Simulation summary

| compound | system | theory | H-N distance (forming bond) [Å] | H-N Mayer bond order (forming bond) |
|---|---|---|---|---|
| transition state of the gas-phase silylation Rh(Me-amd)(CO)2 + SiH4 → Rh(SiH3)(CO)2 + HMe-amd | singlet path; HMe-amd: N,N'-dimethylacetamidine, Me-amd: N,N'-dimethylacetamidinate | ωB97X-D3(BJ) | 1.66 | 0.17 |